Computed values

AlBNP [P3m1] by HSE → calculated bandgap 2.15 eV
RbSnP [R3m] by HSE12 → calculated bandgap 1.66 eV
W2CoIrNi2Si6 [Fmm2] by HISS → calculated bandgap 0.00 eV
TaVGa$_2$ [Amm2] by HSE → calculated bandgap 0.00 eV